Computed values

Q: What does r²SCAN+rVV10 give for the reaction Si-O + NH3 → Si-NH2 + H-O of one molecule with one Si-O bond in OSG (SiCOH) with two methyl groups per three Si atoms (modeled as Si27C18O45H54) (at one 1.63 Å bond picked for a low product, with the attacked Si bonded to 3 O and 1 C, and the leaving O to 2 Si at an angle of 138° to the bond, in the product) (remark: the glass is a bond-switching model)?
A: The distance between the attacked Si and the leaving O is 3.53 angstrom, the distance between the attacked Si and the N of the molecule is 1.73 angstrom, the separation between the incoming molecule's N and the transferred H is 1.79 angstrom and the distance between the leaving-group oxygen and the transferring hydrogen is 0.99 angstrom.